Simulation summary

| compound | space group | case | method | remark | ⁷³Ge Fermi contact hyperfine interaction [MHz] | ⁷³Ge axial hyperfine parameter b (defined by A∥ = a + 2b) [MHz] |
|---|---|---|---|---|---|---|
| rutile GeO2 | P42/mnm | Mo on Ge's site, charge +1, spin 1/2, about D2h symmetry, nucleus: Ge with 6 O at 1.87 to 1.94 Å, 3.47 Å from the atom with the most spin, mean of 4 alike | hybrid DFT (HSE06) | the isotropic part lacks core polarization | -8.25 | -0.39 |